First-principles data

Crystal & System & Theory & Remark & Stable charge state at the a-In3GaZn2O8 VBM [e] & Defect charge state with the Fermi level at the conduction band edge of amorphous In3GaZn2O8 [e] \\
\hline
a regular Hf atom (as a self-trapping site) near the interface of amorphous HfO2 on amorphous In3GaZn2O8 & 2.4 Å into the amorphous HfO2 from interface 1, at a site bonded to 6 O & HSE & one site in one model; shallow levels aren't counted; includes a wider rearrangement of the stack & 2 & 0.00 \\